Calculated properties

rev-vdW-DF2 gives HfRh2Cu (space group P4/mmm, No. 123) a volume of 14.8 Å³ per atom.
SevenNet-0 (machine-learned potential) predicts that Hf2TiRu3Fe3Si3 (space group Imm2, No. 44) has a volume of 13.5 Å³ per atom.
r2SCAN meta-GGA gives Li3In (space group Fm-3m, No. 225) (P = 3 GPa) (remark: without LO-TO splitting) a highest zone-center phonon frequency of 394 cm⁻¹.
r2SCAN meta-GGA predicts that TiCoAl2 (space group Cmmm, No. 65) has a lattice constant a of 3.977 Å, a lattice constant b of 3.978 Å, a lattice constant c of 6.877 Å, a density of 4.907 g/cm³, a mean distance to the nearest neighbour of 2.539 Å and a mean distance from Co to its 8 nearest neighbours of 2.449 Å.